Within DFT (r2SCAN), ZrCo$_{2}$SiB [I4mm] is found to have a bulk modulus B$_{0}$ of 221 GPa.

Ca6PdO8 [Fm-3m] was studied in DFT (r2SCAN), where its bulk modulus B$_{0}$ equals 113 GPa.

MnPd$_{4}$Al$_{5}$ [P4/mmm] was studied in DFT (r2SCAN), where its bulk modulus B$_{0}$ equals 148 GPa.

Within r2SCAN+rVV10, La6Bi3SbTe2 [C2/m] is found to have a bulk modulus B$_{0}$ of 56 GPa.

L12 NbRu$_{3}$ [Pm$\bar{3}$m] was studied in DFT (r2SCAN), where its bulk modulus B$_{0}$ equals 288 GPa.

La2RhBi4 [P-4m2] was studied in r2SCAN+rVV10, where its bulk modulus B$_{0}$ equals 61 GPa.

Within DFT (r2SCAN), TiTaNi$_{6}$ [P$\bar{6}$m2] is found to have a bulk modulus B$_{0}$ of 230 GPa.

Within DFT (r2SCAN), ZrPd$_{6}$Sn [P4/mmm] is found to have a bulk modulus B$_{0}$ of 174 GPa.

Within DFT (r2SCAN), ScAg$_{3}$In [Cmcm] is found to have a bulk modulus B$_{0}$ of 96 GPa.

Na3VOS3 [Cmc21] was studied in DFT (r2SCAN), where its bulk modulus B$_{0}$ equals 30 GPa.

Mn$_{2}$Si(P$_{2}$O$_{7}$)$_{2}$ [C2/c] was studied in r2SCAN+U, where its bulk modulus B$_{0}$ equals 60 GPa.

Within r2SCAN+rVV10, LiPdPaTe3 [P21/m] is found to have a bulk modulus B$_{0}$ of 33 GPa.